r2SCAN meta-GGA run on ZnPb2SnTe4 (P2/m) finished: mean bond length between the Zn site and its 6 nearest neighbours = 2.992 Å
GGA-PBEsol run on ZnHg4Se2Te3 (C2/m) finished: mean bond length between the Zn site and its 6 nearest neighbours = 2.770 Å
r2SCAN meta-GGA run on S2Se4SnZn5 (C2/m, monoclinic) finished: mean bond length between the Zn site and its 6 nearest neighbours = 2.689 Å
r2SCAN meta-GGA run on F5LuZn (C2/c, monoclinic) finished: mean bond length between the Zn site and its 6 nearest neighbours = 2.024 Å
GGA-PBEsol run on CaZn2S3 (C2/m) finished: mean bond length between the Zn site and its 6 nearest neighbours = 2.560 Å
r2SCAN meta-GGA run on ordered Pb3Zn2Se2Te0.5S2.5 (Pm, monoclinic) finished: mean bond length between the Zn site and its 6 nearest neighbours = 2.933 Å
HSE06 hybrid DFT run on O8SnTi2Zn2 (C2/m, monoclinic) finished: mean bond length between the Zn site and its 6 nearest neighbours = 2.419 Å
r2SCAN meta-GGA run on PbSn2ZnS4 (P2/m) finished: mean bond length between the Zn site and its 6 nearest neighbours = 2.707 Å